| Formula | Case | Functional | Remark | Result |
|---|---|---|---|---|
| free-standing (010) slab of monoclinic (P21/c) HfO2 with 6 cation layers | 1×2 surface cell, no adsorbates | PBEsol on r2SCAN+rVV10 geometries | not checked against measurements | surface energy (mean of both faces) 1.5 J/m²; energy relative to the bulk monoclinic (P21/c) phase 405.1 meV per cation; magnitude of the difference between its faces' vacuum levels 0.00 eV |
| free-standing (011) slab of monoclinic (P21/c) ZrO2 with 8 cation layers | 1 O per face in a 38 Å² surface unit cell, each replaced with 2 F | LDA on r2SCAN+rVV10 geometries | not checked against measurements | surface energy (mean of both faces, relative to the crystal and free HF and H2O at 0 K) 0.3 J/m²; energy relative to the bulk monoclinic (P21/c) phase and free HF and H2O at 0 K 97.9 meV per cation; energy change from the bare film (per O replaced by 2 F, taking up HF and giving off H2O, negative if favorable) -3.216 eV; magnitude of the difference between its faces' vacuum levels 0.00 eV |